DFT results

- adsorbed zinc cluster of 3 atoms on graphene, energetically preferred flat adsorption geometry: r2SCAN+rVV10 shortest intracluster Zn–Zn distance 2.71 Å, shortest distance to a surface C atom 3.48 Å, net Bader charge of the cluster 0.05 e, cluster net spin magnetic moment from Hirshfeld analysis 0.0 μ_B, E$_{adh}$ (vs. isolated cluster at its as-adsorbed geometry, positive if bound) 0.47 eV
- a 6-atom Zn cluster on 4H-SiC(0001), with one H on each top Si atom, lowest heaped or upright form: r2SCAN+rVV10 shortest intracluster Zn–Zn distance 2.55 Å, shortest distance to a surface H atom 2.66 Å, net Bader charge of the cluster 0.09 e, cluster net spin magnetic moment from Hirshfeld analysis 0.0 μ_B, E$_{adh}$ (vs. isolated cluster at its as-adsorbed geometry, positive if bound) 0.64 eV